First-principles data

| crystal | case | theory | result |
|---|---|---|---|
| transition state of the gas-phase protolysis TaHCp2Cl2 + HCl → TaCp2Cl3 + H2 | reaction path with 2S+1 = 1 | ωB97X-D3(BJ) | Ta-H distance (breaking bond) 1.97 Å; Ta-H Mayer bond order (breaking bond) 0.34; H-Cl distance (breaking bond) 1.74 Å; H-Cl Mayer bond order (breaking bond) 0.27; Ta-Cl distance (forming bond) 2.96 Å; Ta-Cl Mayer bond order (forming bond) 0.52 |
| reactant complex of the gas-phase protolysis TaH2Cp2I + HI → TaHCp2I2 + H2 | multiplicity: singlet | ωB97X-D3(BJ) | Ta-H distance (bond that the reaction breaks) 1.74 Å; Ta-H Mayer bond order (bond that the reaction breaks) 0.86; H-I distance (bond that the reaction breaks) 1.64 Å; H-I Mayer bond order (bond that the reaction breaks) 0.87; Ta-I distance (bond that the reaction forms) 4.84 Å; Ta-I Mayer bond order (bond that the reaction forms) 0.00 |
| reactant complex of the gas-phase protolysis TaH3Cp2 + HCl → TaH2Cp2Cl + H2 | multiplicity: singlet | ωB97X-D3(BJ) | Ta-H distance (bond that the reaction breaks) 1.77 Å; Ta-H Mayer bond order (bond that the reaction breaks) 0.81; H-Cl distance (bond that the reaction breaks) 1.32 Å; H-Cl Mayer bond order (bond that the reaction breaks) 0.85; Ta-Cl distance (bond that the reaction forms) 4.01 Å; Ta-Cl Mayer bond order (bond that the reaction forms) 0.07 |